the reaction CH3OH* → CH2OH* + H* on Mo(110) precovered with 12.5 CO per nm², 1.12 nm² cell / harmonic transition-state theory on RPBE//rev-vdW-DF2 (remark: the reactant is unbound in this method, so this means little) / log10 of the forward rate constant in s⁻¹ at 200 °C: -3.0 / log10 of the forward rate constant in s⁻¹ at 300 °C: -0.4 / log10 of the forward rate constant in s⁻¹ at 400 °C: 1.5
HCOOH* + F* → HCOO* + HF* over Ru(0001) at an F precoverage of 11.8 per nm², surface cell area 1.02 nm² / harmonic transition-state theory on r²SCAN+rVV10//rev-vdW-DF2 (remark: the same calculation in rev-vdW-DF2 missed its lab check on clean surfaces' barriers; only an estimate, as no saddle converged) / log10 of the site-normalized forward rate constant in s⁻¹ at unit coverages, 200 °C: 4.9 / log10 of the site-normalized forward rate constant in s⁻¹ at unit coverages, 300 °C: 6.2 / log10 of the site-normalized forward rate constant in s⁻¹ at unit coverages, 400 °C: 7.2
reaction AlCpI* → AlI* + (Cp)* on Al/Ir-terminated IrAl(110) / harmonic transition-state theory on RPBE//rev-vdW-DF2 (remark: an adsorbate's ring lies on the surface, and has nearly left its metal; DFT didn't follow the whole path) / log10 of the forward rate constant in s⁻¹ at 200 °C: 5.4 / log10 of the forward rate constant in s⁻¹ at 300 °C: 7.0 / log10 of the forward rate constant in s⁻¹ at 400 °C: 8.1
reaction SiH(CH3)3* → SiH(CH3)2* + CH3* on Ir(111) precovered with 2.5 Me-amd per nm², 1.61 nm² cell, Me-amd: N,N'-dimethylacetamidinate / harmonic transition-state theory on RPBE//rev-vdW-DF2 (remark: may be too fast, as any rise to the separated fragments isn't counted; the reactant is unbound in this method, so this means little) / log10 of the forward rate constant in s⁻¹ at 200 °C: -19.0 / log10 of the forward rate constant in s⁻¹ at 300 °C: -13.7 / log10 of the forward rate constant in s⁻¹ at 400 °C: -10.1
reaction NiCp(NO)* → Ni(NO)* + (Cp)* on Ni/Si-terminated NiSi(111) precovered with 1.9 (Cp) per nm², surface cell area 1.54 nm² / harmonic transition-state theory on r²SCAN+rVV10//rev-vdW-DF2 (remark: the same calculation in rev-vdW-DF2 missed its lab check on clean surfaces' barriers; the surface itself rearranges; only an estimate, as no saddle converged; may be too fast, as any rise to the separated fragments isn't counted) / log10 of the forward rate constant in s⁻¹ at 200 °C: -5.5 / log10 of the forward rate constant in s⁻¹ at 300 °C: -2.3 / log10 of the forward rate constant in s⁻¹ at 400 °C: -0.1 / log10 of the reactive sticking probability at 300 °C, assuming no blocking by the layer: 0.0
surface reaction of adsorbed ZrCl₂ with adsorbed H, giving adsorbed ZrCl and HCl, on the Al-terminated (110) face of D0₂₃-type ZrAl₃ / harmonic transition-state theory on RPBE//rev-vdW-DF2 (remark: a lower minimum lies just before the saddle) / log10 of the site-normalized forward rate constant in s⁻¹ at unit coverages, 200 °C: -5.3 / log10 of the site-normalized forward rate constant in s⁻¹ at unit coverages, 300 °C: -1.9 / log10 of the site-normalized forward rate constant in s⁻¹ at unit coverages, 400 °C: 0.4
bond scission of adsorbed CH₂CHCH that gives CHCHCH* and H* on platinum (111) / harmonic transition-state theory on optB88-vdW//rev-vdW-DF2 (remark: the same calculation in rev-vdW-DF2 missed its lab check on barriers) / log10 of the forward rate constant in s⁻¹ at 200 °C: 4.5 / log10 of the forward rate constant in s⁻¹ at 300 °C: 6.0 / log10 of the forward rate constant in s⁻¹ at 400 °C: 7.1 / log10(k_rev/s⁻¹) at 300 °C, per site at unit coverages: 7.0
reaction SiH₄* → SiH₃* + H* on Si-terminated tetragonal WSi₂(112) precovered with 4.8 CH₃ per nm², surface cell area 1.24 nm² / harmonic transition-state theory on RPBE//rev-vdW-DF2 (remark: the saddle is mainly another motion than the bond's breaking; the reactant is unbound in this method, so this means little) / log10 of the forward rate constant in s⁻¹ at 200 °C: -3.7 / log10 of the forward rate constant in s⁻¹ at 300 °C: -1.3 / log10 of the forward rate constant in s⁻¹ at 400 °C: 0.5